WVSTe3 (space group P3m1), spins ferromagnetic; rev-vdW-DF2; heat of formation -0.34 eV/atom
monoclinic Li$_{2}$HgGeS$_{3}$Se (space group Cc); HSE06; heat of formation -0.79 eV/atom
hexagonal TiNi$_{3}$Ge$_{2}$ (space group P6$_{3}$/mmc); LDA (remark: doubtful: it includes the strain energy of another functional's geometry); heat of formation -0.52 eV/atom
ScInTe2 (space group P-3m1); SG4; heat of formation -0.78 eV/atom
monoclinic Cd$_{3}$Bi$_{2}$S$_{2}$Cl$_{8}$ (space group C2/m); r²SCAN+D4; heat of formation -1.09 eV/atom
2H-TaTe$_{2}$; r²SCAN+rVV10; heat of formation -0.39 eV/atom
trigonal BeZn$_{5}$Se$_{2}$Te$_{4}$ (space group P3m1); HSE06; heat of formation -0.64 eV/atom
hexagonal MnWN$_{2}$ (space group P6$_{3}$/mmc); r²SCAN (remark: doubtful); heat of formation -0.56 eV/atom
tetragonal HgO; LDA; heat of formation -0.37 eV/atom; vs lab value: HgO (montroydite, Pnma): formation enthalpy = -21.71 kcal/mol (red form)
rhombohedral Ag$_{3}$NO$_{3}$Se (space group R3c); MACE-MPA-0 (machine-learned potential); heat of formation -0.15 eV/atom
rhombohedral CuMoF$_{6}$ (space group R$\bar{3}$); GGA-PBEsol; heat of formation -2.13 eV/atom
tetragonal Cs$_{3}$CrO$_{8}$ (space group I$\bar{4}$2m); r²SCAN; heat of formation -1.28 eV/atom
tetragonal Ru$_{2}$ZnGa (space group I4/mmm); PET-OMat-S (machine-learned potential); heat of formation 0.01 eV/atom
orthorhombic WIr$_{2}$Co (space group Ama2); HSE06; heat of formation -0.07 eV/atom
rhombohedral Zr$_{4}$VB$_{3}$N$_{2}$ (space group R$\bar{3}$m); r²SCAN (remark: doubtful: it includes the strain energy of another functional's geometry); heat of formation -1.12 eV/atom
monoclinic Ru$_{2}$CuAl$_{6}$ (space group C2/c); r²SCAN+SOC; heat of formation -0.30 eV/atom
orthorhombic Cu$_{2}$HgPbS$_{2}$Te$_{2}$ (space group Fmm2); r²SCAN; heat of formation -0.19 eV/atom
rhombohedral Sr$_{2}$IrGe (space group R3m); optB88-vdW; heat of formation -0.53 eV/atom
orthorhombic Mn$_{3}$Pd (space group Imm2); WC (remark: doubtful: it includes the strain energy of another functional's geometry); heat of formation 0.16 eV/atom
tetragonal Sr$_{2}$CdAg$_{4}$Ga$_{3}$ (space group P$\bar{4}$m2); GGA-PBEsol; heat of formation -0.30 eV/atom
orthorhombic Ag$_{2}$SnSe$_{2}$Te (space group Cmc2$_{1}$); LDA (remark: doubtful: it includes the strain energy of another functional's geometry); heat of formation -0.08 eV/atom
MnNiSi4 (space group P4/mmm); MACE-MPA-0 (machine-learned potential); heat of formation -0.28 eV/atom
orthorhombic Ti$_{5}$Sn (space group Cmmm); r²SCAN+SOC; heat of formation -0.21 eV/atom
BaCaIn2Bi4 (space group Imma); PET-OMAD-S (machine-learned potential); heat of formation -0.44 eV/atom
hexagonal La$_{6}$CuAuAl$_{6}$Si$_{4}$ (space group P$\bar{6}$2m); GGA-PBEsol; heat of formation -0.62 eV/atom
triclinic MgCd$_{2}$Zn$_{2}$O$_{5}$ (space group P1), P1 ordered phase; r²SCAN; heat of formation -1.69 eV/atom
BiTaSe4 (space group Pnna); SevenNet-l3i5 (machine-learned potential); heat of formation -0.41 eV/atom
tetragonal BaMgBiF (space group P4/nmm); BLYP (remark: doubtful: it includes the strain energy of another functional's geometry); heat of formation -1.97 eV/atom
monoclinic Cs$_{2}$SrSnGeTe$_{4}$ (space group Cm); r²SCAN; heat of formation -1.00 eV/atom
cubic TaRh$_{3}$B (space group Pm$\bar{3}$m); GGA-PBEsol; heat of formation -0.29 eV/atom
tetragonal PbSnS$_{2}$ (space group P4/mmm); PET-MAD-S 1.6 (machine-learned potential); heat of formation -0.56 eV/atom
orthorhombic Au$_{7}$AgCuSn$_{3}$ (space group Imm2); optB88-vdW (remark: doubtful: it includes the strain energy of another functional's geometry); heat of formation -0.03 eV/atom